* Mo_Ni substitutional defect at the (101) twin boundary of MnP-type NiSi, GB solute coverage = 1.98 atoms nm⁻²: LDA (remark: a lower structure may exist; the solute changed the boundary's structure; the functionals differ on the solute's moment) magnetic moment of the Mo solute 0.00 μB